Within HSE06, a V_Ge center in the near-interface region of SiO2-on-Si0.75Ge0.25(110) with Si0.75Ge0.25 strained in plane to Si (6.8 Å into Si0.75Ge0.25 from interface 1, local environment 1 Ge + 3 Si) (remark: one site in one model; a nearby site is lower; a lower state of another sort isn't counted; this method missed its lab check; includes rebonding) is found to have a vertical transition level relative to the valence band maximum of Si0.75Ge0.25, q = -1 → -2 of 1.02 eV, a structural relaxation energy after vertical charging, q = -1 to q = -2 of 0.49 eV, a vertical transition level relative to the valence band maximum of Si0.75Ge0.25, q = -2 → -1 of 0.48 eV, a structural relaxation energy after vertical charging, q = -2 to q = -1 of 0.05 eV and a configuration coordinate displacement ΔQ for the -1/-2 transition of 7.5 amu^½ Å.